First-principles data

CuMgO2 (P-6m2) | RPBE | average volume per atom: 12 Å³ per atom
As3Se2S (P-3m1) | PBE+D3(BJ) | density of states N(E) averaged over approximately EF ± 0.2 eV: 0.552 states/eV per atom
Ba2ZrSnO6 (P4/mmm) | LDA | average volume per atom: 14 Å³ per atom
Ni2CuAl3 (Pm) | MACE-MPA-0 (machine-learned potential) (remark: without LO-TO splitting) | highest Γ-point phonon frequency: 414 1/cm
HfZrSn2Se8 (C2), biaxial ε∥ = -2%, (010) plane | PBEsol | E_strained − E_unstrained: 1.125 meV atom⁻¹ | mean biaxial stress (tension positive): -0.254 GPa
MgZnO2 (Pmn2_1), -0.8% uniaxial deformation along [001] | r²SCAN+rVV10 | average volume per atom: 12 Å³ per atom
RbAg3O2 (P-3m1) | PBE | C44: 0.89 GPa
HfZrTiN3 (Imm2), -1.6% uniaxial deformation along [100] | r2SCAN | maximum first-shell Zr–neighbour separation r_max: 2.295 angstrom | mean transverse normal strain: 0.405 %